| Formula | Space group | Case | Theory | Remark | Result |
|---|---|---|---|---|---|
| wurtzite AlN with 33.3% Y on the cation sublattice | - | (0001) film at -3% biaxial strain, one quasi-random Al32Y16N48 cell | r2SCAN meta-GGA | the same calculation in r2SCAN+rVV10 missed its lab check | high-frequency dielectric constant perpendicular to the c axis 5.18; ion-clamped dielectric constant parallel to c 5.25 |
| HfBr4 over Ru(0001) partly covered by a (2×2) O adlayer of one-quarter monolayer in hcp threefold hollows | - | coverage 0.99 per nm², intact | rev-vdW-DF2 | partly dissociated, with a bond stretched by over 18%; a bond of the surface opens | closest bonding distance of adsorbate Hf to surface O 1.93 angstrom |
| a-Al2O3 (7.2 OH/nm²) | - | HfCl4 adsorbed on a full inhibitor layer of acetylacetone (enol) (bound by Hacac + OH* → C5H7O2* + H2O; 3.6 per nm²), less one molecule per cell,, 1.11 nm² cell | r2SCAN+rVV10 | a better pose may have been missed; one patch of a glass that a learned potential made; the slab has a lower form | net Bader charge of the adsorbed molecule -0.11 e |
| amorphous phase of In-Ga-Zn-O with 1:1:2 cation stoichiometry | - | In atom (neighbours O at 2.10, 2.11, 2.13, 2.16 and 2.18 Å; nearest metal Zn at 3.04 Å; 4.44 Å from the defect) at an O vacancy (charge +1; the missing O was bonded to 2 In and 2 Zn; nearest metals Zn at 1.8 Å, In at 2.2 Å, In at 2.5 Å, Zn at 2.6 Å and Ga at 3.3 Å) | r2SCAN meta-GGA | a learned potential made the glass; this form is never the stable one in HSE06 | s-orbital spin population in the atom's PAW sphere 0.002 electrons; α minus β p-electron population in the atom's PAW sphere 0.000 electrons; local d spin magnetization in the PAW sphere 0.000 electrons |
| antipolar Pbca phase of HfO2 with Ca substituted on 9.38% of the cation sites and 4.69% of the O sites vacant for charge compensation | - | stress-free, one quasi-random Hf29Ca3O61 cell | r2SCAN+rVV10 | not checked against measurements | short lattice constant of the pseudocubic cell 5.048 angstrom; intermediate-length cell edge in the pseudocubic setting 5.110 angstrom; long-axis lattice parameter of the pseudocubic cell 5.184 angstrom |
| adsorbate-free Ir (111) facet | - | N atom (bonded to 2 C and Ta; N-C 1.45 to 1.47 Å, N-Ta 2.06 Å) of intact adsorbed Ta(NMe2)5, coverage 0.98 per nm² | r2SCAN+rVV10 | partly dissociated, with a bond stretched by over 18% | height above the topmost non-hydrogen atom of the adsorbate-free surface 3.5 angstrom |
| β-silicon nitride | - | Ta substitutional on Si, in its lowest form at each charge | r2SCAN meta-GGA | not checked against measurements | E(0/+) - E_VBM 2.52 eV; dε(+1/0)/dP, referenced to the VBM 8 meV/GPa; pressure coefficient of the energy separation from the (+1/0) level up to the CBM 7 meV/GPa |
| gaseous AlMe(OEt) | - | name: ethoxo(methyl)aluminium | binary-encounter-Bethe (BEB) theory on Hartree-Fock orbitals with an ωB97M-V threshold | not checked against measurements | σ_ion (total, electron impact, 50 eV) 12.4 Å²; σ_ion (total, electron impact, 70 eV) 13.0 Å²; σ_ion (total, electron impact, 100 eV) 12.6 Å²; σ_ion (total, electron impact, 200 eV) 9.92 Å²; σ_ion (total, electron impact, 500 eV) 5.78 Å²; σ_ion (total, electron impact, 1000 eV) 3.50 Å² |
| an isolated pair of neutral O and Mn atoms | - | lowest electronic state found, classical scattering by the repulsive part of the potential, O striking Mn at rest, by laboratory energy | scalar-relativistic r2SCAN | not checked against measurements | nuclear stopping cross section per target atom at a projectile energy of 129 eV 87.8 eV Å²; nuclear stopping cross section per target atom at a projectile energy of 387 eV 157 eV Å²; nuclear stopping cross section per target atom at a projectile energy of 1291 eV 263 eV Å²; nuclear stopping cross section per target atom at a projectile energy of 3874 eV 334 eV Å² |
| isolated S⁰–Rh⁰ atom pair | - | lowest electronic state found, classical scattering by the repulsive part of the potential, by centre-of-mass energy | scalar-relativistic Hartree-Fock | not checked against measurements | momentum-transfer cross section at 100 eV 3.66 Å²; momentum-transfer cross section at 300 eV 2.33 Å²; momentum-transfer cross section at 1000 eV 1.22 Å²; momentum-transfer cross section at 3000 eV 0.589 Å² |
| Y,Sc-codoped polar orthorhombic (Pca2_1) HfO2 with Y on 3.12% and Sc on 3.12% of the cation sites and compensating vacancies on 1.56% of the O sites | - | stress-free, one quasi-random Hf30YScO63 cell, uniform polarization reversal with the polar and spacer layers swapping roles | r2SCAN+rVV10 | - | mean distance moved by the anions relative to the cations 0.550 angstrom; path-averaged Z* per anion -1.94 e |
| polar orthorhombic (Pca21) HfO2 with La on 6.25% of the cation sites and Ta on 6.25% of the cation sites | - | (001) film at -2% biaxial strain, one quasi-random Hf28La2Ta2O64 cell | DFT (PBEsol) | not checked against measurements | calculated E_gap (counting any defect levels) 3.65 eV |
| Si(110), with one H on each top Si atom versus amorphous HfO2 with 6.7 OH per nm² | - | initial uptake of MoO2Cl2 after the inhibitor butanethiol (100 Pa; a layer with a one-molecule gap in each cell wherever it stays), precursor at 10 Pa | transition-state theory on rev-vdW-DF2//r2SCAN+rVV10 (no better than guessing on published processes) | this method missed its lab check on sticking probabilities; first steps on ideal surfaces, not a film's selectivity; one patch of a glass that a learned potential made; the limits are for a further step that takes 1 s or no time; this approach missed its lab check on selectivity; uptake on H-terminated Si(110) is rough | lower limit of log10 of the uptake rate on H-terminated Si(110) over that on HfO2 (250 °C) -11.4; upper limit of log10 of the uptake rate on H-terminated Si(110) over that on HfO2 (250 °C) -8.8 |
| amorphous In-Ga-Zn oxide (In:Ga:Zn = 4:2:3) | - | In atom (bonded to 6 O; 3.67 Å from the defect) at an O vacancy (charge +2; the missing O was bonded to 4 In; nearest metals In at 2.3 Å, In at 2.3 Å, In at 2.6 Å, In at 2.6 Å and In at 3.3 Å) | LAK on r2SCAN geometries | such values missed their lab check, which had only other elements; a learned potential made the glass | ¹¹⁵In quadrupole coupling C_Q (eQV_zz/h) -282 MHz |
| orthorhombic Pca2₁ Hf0.5Zr0.5O2 | - | stress-free, one quasi-random Hf16Zr16O64 cell | DFT-LDA | not checked against measurements | B_VRH 232 GPa; G_H 116 GPa |
| amorphous TiO2 with 4.1 OH per nm² | - | reaction MoCl5 → MoCl4* + Cl* at a full inhibitor layer of (dimethylamino)trimethylsilane (bound by SiMe3(NMe2) + H* → SiC3H9* + C2H7N; 3.4 per nm²), less one molecule per cell,, 1.46 nm² cell, gas at 10 Pa | transition-state theory on HSE06-D3(BJ)//r2SCAN+rVV10 | not checked against measurements; from a constrained structure, not a true saddle; one patch of a glass that a learned potential made; with estimated vibrations | log10(k/s⁻¹) from the adsorbed state at 400 °C 11.0 |
| a-InGaZnO4 (6.9 OH/nm²) | - | C atom (bonded to H, O and 2 C) of intact adsorbed AlMe2(OiPr), coverage 0.86 per nm² | HSE06 ΔSCF on r2SCAN+rVV10 geometries | not checked against measurements; one small patch, and a learned potential made the glass; the surface is metastable, as it has a lower form; a bond of the surface opens | chemical shift of the C 1s binding energy against C with H, O and 2 C neighbours in a free dimethylaluminium isopropoxide (DMAI) molecule -0.44 eV |
| amorphous oxide of In and Zn in the atomic ratio 1:2 | - | O atom (bonded to 2 In and 2 Zn at 1.95 to 2.36 Å), defect-free, quenched sample 1 | HSE06 on r2SCAN geometries | such values missed their lab check; a learned potential made the glass; the sign means little, as η is near 1 | NQCC C_Q for ¹⁷O -1.35 MHz |
| the reaction Al(CH2CHCH2)(C2H5)* → Al(C2H5)* + CH2CHCH2* on Al/Rh-terminated RhAl(110) | - | - | harmonic transition-state theory on optB88-vdW//rev-vdW-DF2 | the same calculation in rev-vdW-DF2 missed its lab check on barriers; a bond is so stretched that an adsorbate may be little more than its pieces | log10 of the forward rate constant in s⁻¹ at 200 °C 11.0; log10 of the forward rate constant in s⁻¹ at 300 °C 11.3; log10 of the forward rate constant in s⁻¹ at 400 °C 11.5 |
| wet-etch step in which H3PO4 in water breaks the Si-O bond of Si(OH)3-OGe(OH)3 (cluster model of the oxide formed on SiGe) | - | 3 further explicit waters, etchant at 1 mol/L, associative path | LC-ωPBE-D3(BJ)/SMD//B3LYP-D4 | this method missed its lab check | Gibbs energy of activation at 25 °C taken as the largest increase from the reactants or any preceding minimum 63.8 kJ/mol; decadic logarithm of the Eyring–Polanyi rate per bond in s⁻¹ at 25 °C with etchant at 1 mol dm⁻³ 1.6 |
| amorphous SiO2 with 4.1 Si-CH3 groups/nm² | - | Cl atom (bonded to Zr; Cl-Zr 2.34 Å; one of 2 alike) of intact adsorbed ZrCl4, coverage 0.69 per nm² | PBEsol ΔSCF on r2SCAN+rVV10 geometries | its lab check passed, but had no case like this; one small patch, and a learned potential made the glass; at best metastable, as a reacted form is lower | Cl 2p3/2 XPS binding energy referred to the vacuum level of the surface before adsorption and calibrated to a single measured peak 203.66 eV |
| Ru3La2Ge5 | Ibam, no. 72 | r2SCAN structure, axes c < a < b | HSE06 + Boltzmann transport with a constant mean free path | the same calculation in r2SCAN missed its lab check; so anisotropic that a polycrystal's value can lie far from the mean | n_H(295 K) from the magnitude of the mean Hall coefficient 0.671 ×10²² cm⁻³; μ_H(295 K) per nm of mean free path 1.04 cm²/Vs |
| β-Ga2O3 | C2/m | C on O's site next to Ti on Ga's site, in its lowest form at each charge | r2SCAN meta-GGA | the pair may not be bound; not checked against measurements | lowest principal value of the force dipole tensor at defect charge q = +3, Fermi level at the top of the valence band (positive when it dilates the crystal) 0.0 eV; elastic dipole P_mid (intermediate eigenvalue, positive for outward expansion of the crystal), charge +3, E_F = VBM 11.5 eV; largest eigenvalue of the defect force-dipole tensor at charge +3, with the Fermi level at the valence band edge (positive when the defect expands the lattice) 19.0 eV |
| amorphous oxide of In and Ga in the atomic ratio 1:5 | - | Ga atom (bonded to 4 O; 3.62 Å from the defect) at an O vacancy holding one H (charge -1; as H on metal; the missing O was bonded to 1 In and 2 Ga; nearest metals Ga at 1.9 Å, In at 2.0 Å, Ga at 2.4 Å, Ga at 3.4 Å and Ga at 3.6 Å) | HSE06 on r2SCAN geometries | such values missed their lab check; a learned potential made the glass; metals trap two of the electrons, and in HSE06 such forms are almost never as stable as charge +1; the sign means little, as η is near 1 | ⁷¹Ga quadrupolar coupling constant C_Q 19.7 MHz |